{"compound": "S2 Ta3", "space_group": "#139", "method": "sX-LDA", "density of states within about 0.2 eV of the Fermi level [states/eV per atom]": 0.373}
{"compound": "In3 O4 V1", "space_group": "#44", "method": "PET-OMat-S (machine-learned potential)", "lowest optical phonon at the zone centre (negative if imaginary) [cm⁻¹]": 20.93}
{"compound": "WPtAg", "space_group": "P4/nmm", "system": "+1.2% biaxial strain in the (001) plane", "method": "TM", "calculated band gap [eV]": 0.00}
{"compound": "ordered MgIn0.5Al1.5O4", "space_group": "#166", "method": "PET-OMat-S (machine-learned potential)", "remark": "without LO-TO splitting", "top optical phonon [cm-1]": 677}
{"compound": "B2 N1 P1", "space_group": "#156", "method": "DFT-PBEsol", "volume [Å³/atom]": 8.7}
{"compound": "Ca1 N1 Ru1", "space_group": "#131", "method": "HISS", "elastic constant C33 [GPa]": 139.0, "elastic constant C44 [GPa]": 49.94, "Poisson's ratio (Hill average)": 0.278, "longitudinal speed of sound in a polycrystal [km/s]": 6.455, "transverse speed of sound in a polycrystal [km/s]": 3.580, "elastic Debye temperature [K]": 476.8}
{"compound": "Ga2Al4N5P", "space_group": "P3m1", "system": "+1.5% biaxial strain in the (11-20) plane", "method": "DFT-PBEsol", "density of states within about 0.4 eV of the Fermi level [states/eV per atom]": 0.081, "energy relative to the unstrained cell [meV/atom]": 5.414, "mean in-plane stress, positive in tension [GPa]": 4.605}
{"compound": "gudmundite (FeSbS)", "method": "DFT-PBEsol", "calculated smallest direct gap [eV]": 0.686}
{"compound": "Al2 In1 P3", "space_group": "#44", "system": "+2.4% biaxial strain in the (001) plane, other dimensions held", "method": "hybrid DFT (HSE06)", "calculated band gap [eV]": 2.26}
{"compound": "Sn2CGe", "space_group": "P63mc", "system": "-3.6% biaxial strain in the (10-10) plane", "method": "HSEsol", "density of states within about 0.2 eV of the Fermi level [states/eV per atom]": 0.102, "energy relative to the unstrained cell [meV/atom]": 31.24, "mean in-plane stress, positive in tension [GPa]": -6.996}
{"compound": "MnFe2Si", "space_group": "Fm-3m", "system": "-0.8% biaxial strain in the (110) plane", "method": "PET-OMat-S (machine-learned potential)", "lowest optical phonon at the zone centre (negative if imaginary) [cm⁻¹]": 270.6}
{"compound": "Mg2SO", "space_group": "Cmmm", "method": "DFT (r2SCAN)", "lowest optical phonon at the zone centre (negative if imaginary) [cm⁻¹]": 62.40, "mean electronic relative permittivity": 3.420, "long-wavelength refractive index (mean over directions)": 1.849}
{"compound": "Pb1 Se2 Te2 Zn3", "space_group": "#38", "method": "DFT (r2SCAN)", "volume [Å³/atom]": 28.2}
{"compound": "Ca1 Fe2 P1 Si1", "space_group": "#107", "method": "DFT (r2SCAN)", "lowest optical phonon at the zone centre (negative if imaginary) [cm⁻¹]": 205.4}
{"compound": "Cs1 Ge1 I1 O6", "space_group": "#149", "method": "WC", "volume [Å³/atom]": 17.3}
{"compound": "RbK3Zn2As2H2", "space_group": "Pm", "system": "-1.2% uniaxial strain along [001]", "method": "DFT-PBEsol", "volume [Å³/atom]": 25.6}
{"compound": "ZrSn2S2Se4", "space_group": "P3m1", "system": "+1.2% uniaxial strain along [0001]", "method": "r²SCAN+D3(BJ)", "lattice constant a [Å]": 3.763, "lattice constant c [Å]": 18.54, "density [g/cm³]": 5.175, "mean distance to the nearest neighbour [Å]": 2.647, "shortest distance from S to its first shell of neighbours [Å]": 2.570, "longest distance from S to its first shell of neighbours [Å]": 2.605}
{"compound": "gallium telluride", "space_group": "#160", "method": "SOGGA", "remark": "doubtful: it includes the strain energy of another functional's geometry", "energy of formation [eV/atom]": -0.27, "expt.": "GaTe (C2/m): formation enthalpy = -78 kJ/mol (298 K, calorimetry)"}
{"compound": "paramontroseite vanadium dioxide", "method": "optB86b-vdW+SOC", "net moment [μB/atom]": 0.33}
{"compound": "zinc cyanamide", "space_group": "#166", "method": "MGGAC", "remark": "doubtful", "hole mass (harmonic mean over directions) [m_e]": 0.886}
{"compound": "fluorite-type barium bromide", "method": "M06-SX", "calculated band gap [eV]": 5.69}
{"compound": "Mg2SeTe", "space_group": "P3m1", "system": "-1% biaxial strain in the (0001) plane", "method": "DFT (LDA)", "volume [Å³/atom]": 28.3}
{"compound": "Au", "space_group": "Fm-3m", "method": "hybrid DFT (HSE06)", "density of states within about 0.2 eV of the Fermi level [states/eV per atom]": 0.231, "mean Fermi velocity [10⁵ m/s]": 16.60}
{"compound": "InAl4P5", "space_group": "Imm2", "method": "hybrid DFT (HSE06)", "remark": "doubtful", "mean electron mass [m_e]": 0.34}